Simulation summary

When ZnSc2O4 (Fd-3m) (+2% biaxial strain in the (001) plane) is calculated with PBE, the computed energy band gap is 3.0 eV.
When SnGe5N8 (R-3m, #166) (+2% uniaxial strain along [1-100], other dimensions held) is calculated with PBEsol, the computed energy band gap is 0.8 eV.
When YSc2InN4 (I4/mmm, #139) (+2.25% uniaxial strain along [100]) is calculated with PBEsol, the computed energy band gap is 0.6 eV.
We ran PBEsol0 on PbTi2SiO8 (P3m1, #156) (at 1 GPa) and found that its computed energy band gap is 4.1 eV.